Calculated properties

| compound | system | method | remark | O-H stretching frequency in the harmonic approximation [cm⁻¹] | d_O-H [Å] | Bader atomic charge of H [e] |
|---|---|---|---|---|---|---|
| H interstitial in amorphous In-Zn-O (In:Zn = 1:5) | charge +1, as a hydroxyl whose O is bonded to Zn at 2.02 Å, Zn at 2.04 Å, Zn at 2.20 Å, with the next O 2.25 Å from H | r2SCAN | a learned potential made the glass; this method's wavenumbers just missed their lab check | 3604 | 0.972 | 0.57 |